According to r2SCAN, a substitutional platinum impurity at the silver site (Pt_Ag) (next to 3 La and 6 Mg) in MgLaAg [P31m, trigonal] (sublattice concentration 1/9) has a substitution energy of -1.84 eV.
According to PBEsol, PbCd₃SeS₃ [Cm, monoclinic] has a volume of 26.1 Å³/atom.
At the r2SCAN+SOC level, Sc₄Ir₃Ag [R-3m, rhombohedral] shows a density of states within about 0.2 eV of the Fermi level of 0.506 states/eV per atom.
At the N12 level, a substitutional iron impurity at the indium site (Fe_In) (site 4 of 4) in In₆NP₅ [Pmm2, orthorhombic] (sublattice concentration 1/12) (remark: doubtful: it includes the strain energy of another functional's geometry) shows a substitution energy of 1.68 eV.
According to SOGGA, Ta₂Nb₂CN₃ [P-3m1, trigonal] has an elastic constant C33 of 514.1 GPa, an elastic constant C44 of 181.5 GPa and a Poisson's ratio (Hill average) of 0.297.
According to HSE06, the (001) surface of TiSnS4 [P21/c] (9.1 Å film) (remark: doubtful: it includes the strain energy of another functional's geometry) has a surface energy of -0.37 J/m2.
According to r2SCAN, the SrMnNiGe₂(1 0 0) surface [I-4m2, tetragonal] (8.3 Å thick) has a density of states within about 0.2 eV of the Fermi level of 0.481 states/eV per atom, a spin polarisation near the Fermi level of 8.82 % and a largest spin moment on one atom of 3.869 μB.
According to PET-MAD-S 1.6 (machine-learned potential), the Nb₂TiMoC₄(1 0 0) surface [I-4m2, tetragonal] (4.4 Å thick) has a surface energy of 1.59 J/m2.
According to HISS, ZrMn2B2 [I4/mmm] has a calculated band gap of 0.00 eV.
At the PET-OMat-S (machine-learned potential) level, TlCdSbCl₆ [P312, trigonal] shows a lowest optical phonon at the zone centre (negative if imaginary) of 29.58 cm⁻¹.
According to PBEsol, the (11-20) surface of Na2Nb2Se3S [P3m1] (5.2 Å film) has a calculated band gap of 0.15 eV.
According to PBEsol, a neutral native calcium interstitial (Caᵢ) in Ba₂CaAu [P4/mmm, tetragonal] (32-atom supercell) has a density of states within about 0.4 eV of the Fermi level of 1.034 states/eV per atom.